Calculated properties

1. hexagonal La2O3, vacancy–Y defect pair (VO–YLa), charge +2, on the O site with 4 La at 2.37 to 2.45 Å: r2SCAN La Bader charge (one atom, 4.9 Å from the defect center) 2.09 e, O Bader charge (one atom, 4.9 Å from the defect center) -1.35 e